compound & functional & active dopant at the surface [10¹⁹ cm⁻³] \\
\hline
37 nm of Si with 7.5×10²⁰ cm⁻³ P on 1×10¹⁸ cm⁻³ B, after 0.0018 s at 1250 °C with 0.6 times the interstitials & r2SCAN solubility by mass action in a pair-diffusion simulation & 32.4 \\
30 nm of Ge with 4×10²⁰ cm⁻³ Ga on 1×10¹⁷ cm⁻³ P, after 0.006 s at 850 °C & r2SCAN solubilities by mass action, with pair-diffusion equations & 39.9 \\